Simulation summary

- CH4 adsorbed on Mo(321) precovered with 7.2 CH3 per nm², 1.11 nm² cell: rev-vdW-DF2 (remark: the search may have missed a lower arrangement of the layer) intra-adsorbate C–H bond length 1.10 Å
- CH4 on the Al/Co-terminated (110) surface of CoAl at an initial CH3 coverage of 7.7 nm⁻², slab area 0.91 × 10⁻¹⁴ cm² per cell: rev-vdW-DF2 intra-adsorbate C–H bond length 1.10 Å
- Ir(CH3C(O)CHC(CH2)O)(C2H4)2 surface species on the (100) facet of Ir: rev-vdW-DF2 (remark: a bond is so stretched that an adsorbate may be little more than its pieces) intra-adsorbate C–H bond length 1.21 Å, maximum C-O bond length within the adsorbate 1.26 Å